Al(N₃)Cl₂ (space group C2/m) by r2SCAN+rVV10 -> energy of formation -0.73 eV per atom
BaGe₂As₂ (space group P4₂mc) by r²SCAN -> energy of formation -0.62 eV per atom